DFT results

formula  space group  method  remark  alloy formation enthalpy from the I4mm parent compounds Rb2ZrClBr5 and Rb2ZrClI5 [meV per atom]
Rb2ZrClI4Br  I4mm  r²SCAN+rVV10+SOC  doubtful: the cell and its end members may not have kept one structure  -4.201
ZrRb2ClI2Br3  Fmm2  r2SCAN  doubtful: the cell and its end members may not have kept one structure  3.085